compound  case  method  remark  result
amorphous InGaZnO4 of low density (5.24 g/cm³)  O atom (bonded to 3 In and 1 Zn; 3.51 Å from the defect) at an O vacancy holding one H (charge -1; as H on metal; the missing O was bonded to 2 In and 1 Ga; nearest metals In at 1.6 Å, In at 2.0 Å, In at 2.9 Å, In at 3.5 Å and Ga at 3.5 Å)  LAK on r2SCAN geometries  such values missed their lab check; a learned potential made the glass; metals trap two of the electrons, and in HSE06 such forms are almost never as stable as charge +1  quadrupole coupling C_Q of ¹⁷O 1.78 MHz
In-Ga-Zn oxide (amorphous, 5:1:3 metal atomic ratio)  O atom (bonded to 2 In and 2 Zn; to 3 In and 2 Zn without the defect; 3.66 Å from the defect) at interstitial H (charge -1; as a hydroxyl; nearest metals Ga at 2.4 Å, Ga at 2.6 Å, Zn at 2.6 Å, In at 2.7 Å and In at 2.8 Å)  DFT (r2SCAN)  such values missed their lab check; a learned potential made the glass; it may ionize in a larger cell; metals trap two of the electrons, and in HSE06 such forms are almost never as stable as charge +1; includes a lasting rearrangement of the glass; the sign means little, as η is near 1  quadrupole coupling C_Q of ¹⁷O 1.88 MHz; field-gradient asymmetry η 0.96
In-Ga-Zn oxide (amorphous, 2:2:1 metal atomic ratio)  O atom (bonded to 2 In and 2 Ga at 1.90 to 2.33 Å), defect-free, melt-quenched sample 1  HSE06 on r2SCAN geometries  such values missed their lab check; a learned potential made the glass  quadrupole coupling C_Q of ¹⁷O -1.85 MHz
a-GaZnO (Ga:Zn = 1:5)  O atom (bonded to 3 Zn; 3.82 Å from the defect) at an O vacancy holding two H (charge 0; as two H on metals; the missing O was bonded to 2 Ga and 1 Zn; nearest metals Ga at 1.7 Å, Zn at 1.9 Å, Ga at 2.9 Å, Zn at 3.4 Å and Zn at 3.6 Å)  DFT (r2SCAN)  such values missed their lab check; a learned potential made the glass; includes a lasting rearrangement of the glass  quadrupole coupling C_Q of ¹⁷O 5.11 MHz; field-gradient asymmetry η 0.33
In-Ga-Zn oxide (amorphous, 2:1:2 metal atomic ratio)  O atom (bonded to 2 In, 1 Ga and 1 Zn; 3.84 Å from the defect) at interstitial H (charge +1; as a hydroxyl; nearest metals Zn at 2.5 Å, Zn at 2.6 Å, In at 2.8 Å, Zn at 2.9 Å and Zn at 3.0 Å)  DFT (r2SCAN)  such values missed their lab check; a learned potential made the glass  quadrupole coupling C_Q of ¹⁷O -2.00 MHz; field-gradient asymmetry η 0.88
In-Ga-Zn oxide (amorphous, 1:3:2 metal atomic ratio)  O atom (bonded to 1 In and 2 Ga at 1.85 to 2.13 Å), defect-free, melt-quenched sample 3  HSE06 on r2SCAN geometries  such values missed their lab check; a learned potential made the glass  quadrupole coupling C_Q of ¹⁷O 5.13 MHz
amorphous In-Ga-Zn oxide (In:Ga:Zn = 1:1:4)  O atom (bonded to 1 In, 1 Ga and 1 Zn at 1.85 to 1.99 Å), defect-free, quenched sample 3  LAK on r2SCAN geometries  such values missed their lab check; a learned potential made the glass  quadrupole coupling C_Q of ¹⁷O 4.97 MHz
In-Ga-Zn oxide (amorphous, 3:1:2 metal atomic ratio)  O atom (bonded to 3 In; 2.93 Å from the defect) at an O vacancy (charge 0; the missing O was bonded to 3 In and 1 Zn; nearest metals Zn at 1.6 Å, In at 1.9 Å, In at 2.5 Å, In at 2.9 Å and In at 3.1 Å)  HSE06 on r2SCAN geometries  such values missed their lab check; a learned potential made the glass; it may ionize in a larger cell  quadrupole coupling C_Q of ¹⁷O 5.83 MHz